## InPtZr in F-43m
LDA results
N(E) within ~0.2 eV of E_F: 1.893 states/eV per atom
Fermi velocity averaged over the Fermi surface: 1.707 10⁵ m/s

## In4NiIr in P4/mmm, constrained to the IrNiSn4 lattice
HSE06 results
N(E) within ~0.2 eV of E_F: 0.394 states/eV per atom

## PdBaSb in P-6m2
HSE06 results
N(E) within ~0.2 eV of E_F: 0.428 states/eV per atom
Fermi velocity averaged over the Fermi surface: 6.570 10⁵ m/s

## Nb3C2 in R3m, constrained to the Zr3C2 lattice
HISS results
N(E) within ~0.2 eV of E_F: 0.430 states/eV per atom

## CrSi in P213
HSE12s results
N(E) within ~0.2 eV of E_F: 0.479 states/eV per atom

## TiWGeSi3 in C2
MS2 results
N(E) within ~0.2 eV of E_F: 0.320 states/eV per atom

## SnAg5 in P-62m, under biaxial strain of +2% in the (0001) plane
optB86b-vdW results
N(E) within ~0.2 eV of E_F: 0.334 states/eV per atom

## MoN in P63/mmc, [0001] axis strained uniaxially by -0.75%
HSE06 results
N(E) within ~0.2 eV of E_F: 0.277 states/eV per atom
E(ε) − E(0): 1.197 meV/atom
σ (uniaxial, tension positive): -5.655 GPa